Ta2O5 (No. 59), under uniaxial strain of +1.5% in the [001] direction, other dimensions fixed by DFT-PBEsol -> mean nearest-neighbour distance 1.906 Å, min. Ta–1NN distance 1.862 Å, largest Ta–ligand distance in the first coordination shell 2.195 Å